MnBi$_{12}$O$_{20}$ (I222, #23) / r2SCAN (remark: the magnetic order is undecided) / net magnetization 0.09 μB/atom
Sn$_3$CrAg$_4$Te$_8$ (R-3m, #166) / r2SCAN (remark: the magnetic order is undecided) / net magnetization 0.20 μB/atom
Hf$_4$Si$_3$As$_5$ (Pm, #6) / r2SCAN / net magnetization 0.00 μB/atom
BSF (P3c1, #158) / optB86b-vdW / net magnetization 0.00 μB/atom
Mo3Te3S (R-3) / rev-vdW-DF2 / net magnetization 0.00 μB/atom
PdDySb (P6$_3$mc, #186) / r2SCAN (remark: 4f moments left out) / net magnetization 0.00 μB/atom
Sr$_3$N$_2$H$_4$ (C2/m, #12) / r2SCAN / net magnetization 0.00 μB/atom
Ta$_2$Sr$_4$O$_9$ (P-3c1, #165) / HSE06 / net magnetization 0.00 μB/atom